Cs2 Cu1 F4 (I4/mmm, tetragonal) by HSE06 -> calculated smallest direct band-gap energy E<sub>g</sub>,dir 5.97 eV
NaH2PO2 (C2/m) by HSE06 -> calculated smallest direct band-gap energy E<sub>g</sub>,dir 6.82 eV, calculated electronic band gap E<sub>g</sub> with SOC included 6.71 eV
Ac1 Br6 In2 K1 (R3, rhombohedral) by HSE06 -> calculated smallest direct band-gap energy E<sub>g</sub>,dir 4.17 eV, calculated electronic band gap E<sub>g</sub> with SOC included 3.91 eV, calculated smallest same-k valence-to-conduction gap with SOC 4.07 eV
C4 Ca1 Mn3 O12 (R32, rhombohedral) by HSE06 -> calculated smallest direct band-gap energy E<sub>g</sub>,dir 5.17 eV
Ge1 S1 Sb4 Te6 (P-3m1, trigonal) by HSE06 -> calculated smallest direct band-gap energy E<sub>g</sub>,dir 0.49 eV, calculated electronic band gap E<sub>g</sub> with SOC included 0.16 eV, calculated smallest same-k valence-to-conduction gap with SOC 0.16 eV
Cl2 I1 U1 (Cmcm, orthorhombic) by HSE06 -> calculated smallest direct band-gap energy E<sub>g</sub>,dir 2.24 eV
Ba2 Bi2 Cu1 F14 Zn1 (C2/c, monoclinic) by r2SCAN -> calculated smallest direct band-gap energy E<sub>g</sub>,dir 1.91 eV, calculated electronic band gap E<sub>g</sub> with SOC included 1.90 eV
Ca5Y7Al16Cr2Si2O48 (P1) by HSE06 -> calculated smallest direct band-gap energy E<sub>g</sub>,dir 1.66 eV